{"compound": "In2O3 in the amorphous phase", "system": "In atom (neighbours O at 2.09, 2.23, 2.24, 2.34 and 2.58 Å; H at 1.83 Å; nearest metal In at 3.19 Å; 1.83 Å from the defect) at an O vacancy with one H 3.3 Å away (charge -1; as H on metal; the missing O was bonded to 3 In; the metals nearest to the vacant site are In at 1.4 Å, In at 1.9 Å, In at 2.3 Å, In at 3.1 Å and In at 3.8 Å)", "method": "r2SCAN meta-GGA", "remark": "not checked against measurements; a learned potential made the glass; metals trap two of the electrons, and in HSE06 such forms are almost never as stable as charge +1; without the cell's charged background, about 0.2 eV higher per unit of positive charge; with the core hole its sign may differ", "initial-state In 1s core-level shift (CLS) from the mean In binding energy in the defect-free film [eV]": 0.43, "defect-induced initial-state shift in the In 1s binding energy of the same atom [eV]": 0.22}
{"compound": "amorphous In-Ga-Zn oxide (In:Ga:Zn = 2:1:2)", "system": "In atom (bonded to 5 O; 2.57 Å from the defect) at an O vacancy holding two H (charge +2; as one H on metal and a hydroxyl; the missing O was bonded to 3 In and 1 Zn; nearest metals Zn at 1.9 Å, In at 2.1 Å, In at 2.2 Å, Ga at 3.7 Å and In at 3.8 Å)", "method": "r2SCAN meta-GGA", "remark": "not checked against measurements; a learned potential made the glass; without the cell's charged background, about 0.2 eV higher per unit of positive charge; with the core hole its sign may differ", "initial-state In 1s core-level shift (CLS) from the mean In binding energy in the defect-free film [eV]": 0.40, "defect-induced initial-state shift in the In 1s binding energy of the same atom [eV]": 0.39}
{"compound": "amorphous In-Ga-Zn oxide (In:Ga:Zn = 1:4:1)", "system": "In atom (neighbours O at 2.05, 2.08, 2.13, 2.22, 2.33 and 2.40 Å; nearest metal Ga at 3.06 Å), defect-free, quenched sample 5", "method": "r2SCAN meta-GGA", "remark": "not checked against measurements; a learned potential made the glass", "initial-state In 1s core-level shift (CLS) from the mean In binding energy in the defect-free film [eV]": 0.13}
{"compound": "amorphous oxide with a metal composition of In:Ga:Zn = 4:1:1", "system": "In atom (with a share of the trapped electrons; neighbours O at 2.08, 2.18, 2.21 and 2.23 Å; nearest metal In at 2.99 Å; 1.88 Å from the defect) at an O vacancy with one H 4.0 Å away (charge -1; as H on metal; the missing O was bonded to 4 In; the metals nearest to the vacant site are In at 1.7 Å, In at 1.9 Å, In at 2.0 Å, Zn at 3.7 Å and Ga at 3.8 Å)", "method": "r2SCAN meta-GGA", "remark": "not checked against measurements; a learned potential made the glass; metals trap two of the electrons, and in HSE06 such forms are almost never as stable as charge +1; without the cell's charged background, about 0.2 eV higher per unit of positive charge; with the core hole its sign may differ", "initial-state In 1s core-level shift (CLS) from the mean In binding energy in the defect-free film [eV]": 0.55, "defect-induced initial-state shift in the In 1s binding energy of the same atom [eV]": 0.35}
{"compound": "amorphous In-Zn-O with In:Zn = 5:1", "system": "In atom (bonded to 5 O; 3.96 Å from the defect) at an O vacancy holding two H (charge 0; as two H on metals; the missing O was bonded to 3 In; nearest metals In at 1.8 Å, In at 2.2 Å, In at 2.3 Å, In at 3.1 Å and In at 3.3 Å)", "method": "r2SCAN meta-GGA", "remark": "not checked against measurements; a learned potential made the glass; includes a lasting rearrangement of the glass; with the core hole its sign may differ", "initial-state In 1s core-level shift (CLS) from the mean In binding energy in the defect-free film [eV]": 0.18, "defect-induced initial-state shift in the In 1s binding energy of the same atom [eV]": -0.09}
{"compound": "low-density a-InGaZnO4 (ρ = 5.53 g/cm³)", "system": "In atom (with a share of the trapped electrons; neighbours O at 2.18, 2.20, 2.29, 2.33 and 2.41 Å; nearest metal In at 3.11 Å; 1.89 Å from the defect) at an O vacancy with one H 2.6 Å away (charge -1; as H on metal; the missing O was bonded to 2 In and 1 Zn; the metals nearest to the vacant site are In at 1.5 Å, In at 1.9 Å, Zn at 3.3 Å, Zn at 3.4 Å and Zn at 3.5 Å)", "method": "r2SCAN meta-GGA", "remark": "not checked against measurements; a learned potential made the glass; the structure isn't a minimum in HSE06; metals trap two of the electrons, and in HSE06 such forms are almost never as stable as charge +1; without the cell's charged background, about 0.2 eV higher per unit of positive charge; with the core hole its sign may differ", "initial-state In 1s core-level shift (CLS) from the mean In binding energy in the defect-free film [eV]": 0.66, "defect-induced initial-state shift in the In 1s binding energy of the same atom [eV]": 0.85}
{"compound": "amorphous oxide with a metal composition of In:Ga:Zn = 10:1:1", "system": "In atom (bonded to 4 O; to 5 O without the defect; 2.50 Å from the defect) at an O vacancy (charge +2; the missing O was bonded to 3 In; nearest metals In at 1.8 Å, In at 2.4 Å, In at 2.5 Å, In at 3.2 Å and In at 3.3 Å)", "method": "r2SCAN meta-GGA", "remark": "not checked against measurements; a learned potential made the glass; without the cell's charged background, about 0.2 eV higher per unit of positive charge; with the core hole its sign may differ", "initial-state In 1s core-level shift (CLS) from the mean In binding energy in the defect-free film [eV]": 0.24, "defect-induced initial-state shift in the In 1s binding energy of the same atom [eV]": 0.26}
{"compound": "amorphous In-Ga-O with In:Ga = 1:2", "system": "In atom (bonded to 5 O; 3.97 Å from the defect) at interstitial H (charge +1; as a hydroxyl; nearest metals Ga at 2.6 Å, Ga at 2.6 Å, Ga at 2.7 Å, Ga at 3.1 Å and In at 3.3 Å)", "method": "r2SCAN meta-GGA", "remark": "not checked against measurements; a learned potential made the glass; includes a lasting rearrangement of the glass; without the cell's charged background, about 0.2 eV higher per unit of positive charge; with the core hole its sign may differ", "initial-state In 1s core-level shift (CLS) from the mean In binding energy in the defect-free film [eV]": 0.27, "defect-induced initial-state shift in the In 1s binding energy of the same atom [eV]": 0.13}
{"compound": "amorphous In-Ga-Zn oxide (In:Ga:Zn = 1:1:2)", "system": "In atom (bonded to 6 O; 2.82 Å from the defect) at interstitial H (charge -1; as a hydroxyl; nearest metals Ga at 2.3 Å, Ga at 2.4 Å, In at 2.8 Å, In at 2.8 Å and Zn at 2.9 Å)", "method": "r2SCAN meta-GGA", "remark": "not checked against measurements; a learned potential made the glass; it may ionize in a larger cell; metals trap two of the electrons, and in HSE06 such forms are almost never as stable as charge +1; includes a lasting rearrangement of the glass; without the cell's charged background, about 0.2 eV higher per unit of positive charge; with the core hole its sign may differ", "initial-state In 1s core-level shift (CLS) from the mean In binding energy in the defect-free film [eV]": -0.07, "defect-induced initial-state shift in the In 1s binding energy of the same atom [eV]": 0.06}
{"compound": "amorphous oxide with a metal composition of In:Ga:Zn = 3:2:1", "system": "In atom (bonded to 5 O; to 6 O without the defect; 2.07 Å from the defect) at an O vacancy (charge 0; the missing O was bonded to 4 In; nearest metals In at 1.7 Å, In at 2.1 Å, In at 2.1 Å, In at 2.3 Å and Ga at 3.3 Å)", "method": "r2SCAN meta-GGA", "remark": "not checked against measurements; a learned potential made the glass; with the core hole its sign may differ", "initial-state In 1s core-level shift (CLS) from the mean In binding energy in the defect-free film [eV]": 0.46, "defect-induced initial-state shift in the In 1s binding energy of the same atom [eV]": 0.44}
{"compound": "amorphous oxide with a metal composition of In:Ga:Zn = 3:1:1", "system": "In atom (bonded to 5 O; 2.58 Å from the defect) at an O vacancy holding one H (charge -1; as H on metal; the missing O was bonded to 3 In and 1 Ga; nearest metals Ga at 1.6 Å, In at 1.8 Å, In at 2.3 Å, In at 2.7 Å and In at 3.4 Å)", "method": "r2SCAN meta-GGA", "remark": "not checked against measurements; a learned potential made the glass; metals trap two of the electrons, and in HSE06 such forms are almost never as stable as charge +1; without the cell's charged background, about 0.2 eV higher per unit of positive charge; with the core hole its sign may differ", "initial-state In 1s core-level shift (CLS) from the mean In binding energy in the defect-free film [eV]": 0.01, "defect-induced initial-state shift in the In 1s binding energy of the same atom [eV]": -0.13}
{"compound": "amorphous In-Ga-O with In:Ga = 2:1", "system": "In atom (bonded to 5 O; 3.22 Å from the defect) at interstitial H (charge -1; as a hydroxyl; nearest metals In at 2.8 Å, In at 2.8 Å, In at 3.0 Å, In at 3.0 Å and In at 3.2 Å)", "method": "r2SCAN meta-GGA", "remark": "not checked against measurements; a learned potential made the glass; metals trap two of the electrons, and in HSE06 such forms are almost never as stable as charge +1; includes a lasting rearrangement of the glass; without the cell's charged background, about 0.2 eV higher per unit of positive charge; with the core hole its sign may differ", "initial-state In 1s core-level shift (CLS) from the mean In binding energy in the defect-free film [eV]": 0.10, "defect-induced initial-state shift in the In 1s binding energy of the same atom [eV]": 0.07}
{"compound": "amorphous In-Zn oxide (In:Zn = 2:1)", "system": "In atom (bonded to 5 O; 2.82 Å from the defect) at interstitial H (charge -1; as a hydroxyl; nearest metals Zn at 2.4 Å, Zn at 2.5 Å, In at 2.7 Å, In at 2.8 Å and In at 3.0 Å)", "method": "r2SCAN meta-GGA", "remark": "not checked against measurements; a learned potential made the glass; metals trap two of the electrons, and in HSE06 such forms are almost never as stable as charge +1; includes a lasting rearrangement of the glass; without the cell's charged background, about 0.2 eV higher per unit of positive charge; with the core hole its sign may differ", "initial-state In 1s core-level shift (CLS) from the mean In binding energy in the defect-free film [eV]": -0.21, "defect-induced initial-state shift in the In 1s binding energy of the same atom [eV]": 0.04}
{"compound": "amorphous In-Ga oxide (In:Ga = 1:1)", "system": "In atom (bonded to 5 O; 3.84 Å from the defect) at interstitial H (charge -1; as a hydroxyl; nearest metals Ga at 2.4 Å, Ga at 2.6 Å, Ga at 2.6 Å, In at 2.7 Å and In at 3.4 Å)", "method": "r2SCAN meta-GGA", "remark": "not checked against measurements; a learned potential made the glass; metals trap two of the electrons, and in HSE06 such forms are almost never as stable as charge +1; without the cell's charged background, about 0.2 eV higher per unit of positive charge; with the core hole its sign may differ", "initial-state In 1s core-level shift (CLS) from the mean In binding energy in the defect-free film [eV]": -0.21, "defect-induced initial-state shift in the In 1s binding energy of the same atom [eV]": -0.14}
{"compound": "amorphous oxide with a metal composition of In:Ga:Zn = 1:3:2", "system": "In atom (with a share of the trapped electrons; neighbours O at 2.15, 2.26, 2.30, 2.37 and 2.62 Å; nearest metal In at 2.90 Å; 2.84 Å from the defect) at interstitial H (charge -1; as a hydroxyl; nearest metals Zn at 2.6 Å, Zn at 2.7 Å, Ga at 2.7 Å, In at 2.8 Å and Ga at 2.9 Å)", "method": "r2SCAN meta-GGA", "remark": "not checked against measurements; a learned potential made the glass; metals trap two of the electrons, and in HSE06 such forms are almost never as stable as charge +1; without the cell's charged background, about 0.2 eV higher per unit of positive charge; with the core hole its sign may differ", "initial-state In 1s core-level shift (CLS) from the mean In binding energy in the defect-free film [eV]": 0.72, "defect-induced initial-state shift in the In 1s binding energy of the same atom [eV]": 0.81}
{"compound": "amorphous In-Ga-O with In:Ga = 3:1", "system": "In atom (with a share of the trapped electrons; neighbours O at 2.05, 2.22, 2.23, 2.39 and 2.42 Å; nearest metal In at 2.95 Å; 4.48 Å from the defect) at interstitial H (charge -1; as a hydroxyl; nearest metals Ga at 2.3 Å, In at 2.7 Å, In at 2.8 Å, In at 2.9 Å and In at 3.1 Å)", "method": "r2SCAN meta-GGA", "remark": "not checked against measurements; a learned potential made the glass; metals trap two of the electrons, and in HSE06 such forms are almost never as stable as charge +1; includes a lasting rearrangement of the glass; without the cell's charged background, about 0.2 eV higher per unit of positive charge; with the core hole its sign may differ", "initial-state In 1s core-level shift (CLS) from the mean In binding energy in the defect-free film [eV]": 0.34, "defect-induced initial-state shift in the In 1s binding energy of the same atom [eV]": 0.33}